First-principles data

Task: estimate the r2SCAN meta-GGA result for Cd2Si2AsP3(11-1) (#5) (outermost layer As, subsurface CdSi, from the bulk band edges).
Answer: electron affinity 3.9 eV

Task: estimate the r²SCAN+rVV10 result for the (110) surface of SnGeS3 (P21/c) (ending in Sn over S, from the bulk band edges).
Answer: electron affinity 3.4 eV

Q: What does HSE06 hybrid DFT give for the (010) surface of alpha-RuP4 (P21/c) (ending in P over P and Ru, from the bulk band edges)?
A: The electron affinity is 4.2 eV.

Q: What does HSE06 hybrid DFT give for Ag2GeTe2S(110) (#36) (outermost layer GeTeS, subsurface Ag, from the bulk band edges)?
A: The electron affinity is 4.8 eV.

Task: estimate the r²SCAN+rVV10 result for the (100) surface of rock-salt PbSe (Fm-3m) (ending in PbSe over PbSe, from the bulk band edges).
Answer: electron affinity 3.9 eV
In the lab, PbSe (Fm-3m) shows an electron affinity of 4.2 eV.

Q: What does HSE06 hybrid DFT give for Ba2TmNbO6(100) (#225) (outermost layer TmNbO4, subsurface O, from the bulk band edges) (remark: 4f levels left out)?
A: The electron affinity is 1.9 eV.

Task: estimate the r²SCAN+U result for the (001) surface of Fe2TiO5 (C2/c) (ending in O over Ti, from the bulk band edges).
Answer: electron affinity 4.5 eV

Q: What does r²SCAN+rVV10 give for the (112) surface of CaBiS2F (P4/nmm) (ending in CaS over Bi, from the bulk band edges)?
A: The electron affinity is 3.8 eV.

Q: What does r2SCAN meta-GGA give for the (101) surface of MgCdGe2P4 (I-4) (ending in half a plane of P over Mg, from the bulk band edges)?
A: The electron affinity is 3.2 eV.

Q: What does HSE06 hybrid DFT give for the (111) face of gadolinium copper oxide (Gd2CuO4) (#64) (outermost layer 2 O, subsurface 2 Gd, from the bulk band edges)?
A: The electron affinity is 3.5 eV.

Q: What does r2SCAN meta-GGA give for the (001) face of potassium difluorophosphate (KPO2F2) (#62) (outermost layer 2 F, subsurface K, from the bulk band edges)?
A: The electron affinity is 1.3 eV.

Task: estimate the r²SCAN+rVV10 result for the (10-11) face of tellurium (Te) (#148) (outermost layer Te, subsurface Te, Te, Te and Te, from the bulk band edges).
Answer: electron affinity 4.3 eV
As measured, Te (P3121) has an electron affinity of 4.44 eV (298 K).